Calculated properties

| Crystal | Space group | Case | Theory | Remark | Binding energy of interstitial bromine to the vacancy excluding ZPE (positive for attraction) [eV] | Binding energy Eb between the vacancy and the Br interstitial (zero-point vibrations included, positive if binding is favourable) [eV] |
|---|---|---|---|---|---|---|
| iridium (Ir) | Fm-3m | Br trapped at a vacancy, nearest neighbors of Br: 12 Ir | r2SCAN meta-GGA | not checked against measurements; the small cell strains the interstitial, raising its energy | 7.81 | 7.86 |